Within PBEsol, the (100) CeZn2Al2 surface [I4/mmm] (4.2 Å thick) is found to have a spin polarization near the Fermi level of 69.71 % and a largest on-site spin moment of 0.551 Bohr magnetons.
the (10-10) RhPt2Zn surface [R-3m] (7.9 Å thick) was studied in r²SCAN (remark: doubtful), where its spin polarization near the Fermi level equals -8.56 %.
Within PBEsol, the (110) MnPd2Sn surface [Fm-3m] (8.9 Å thick) (remark: doubtful) is found to have a spin polarization near the Fermi level of -27.13 %.
Within PBEsol, Fe substituting for Cu in CuIn5 [I4/mcm] (1 in 4) is found to have a spin polarization near the Fermi level of -16.46 %, a net spin magnetic moment per cell of 1.094 Bohr magnetons and a largest on-site spin moment of 1.528 Bohr magnetons.